DFT results

Task: estimate the SevenNet-0 (machine-learned potential) result for Rb2ZrBr3Cl3 (Fmm2).
Answer: V/N 34.5 Å3/atom